Calculated properties

We ran rev-vdW-DF2 on the reaction Rh(EtCp)(CO)2(g) + 7 O2(g) → Rh(s) + 7 CO2(g) + 2 CO(g) + 9/2 H2(g) (remark: this method missed its lab check, putting depositions too far uphill) and found that its ΔE_rxn (electronic) is -25.81 eV, its Gibbs free energy of reaction at 200 °C and 1 bar partial pressure of each gas is -29.62 eV, its Gibbs free energy of reaction at 300 °C and 1 bar partial pressure of each gas is -30.26 eV and its Gibbs free energy of reaction at 400 °C and 1 bar partial pressure of each gas is -30.92 eV.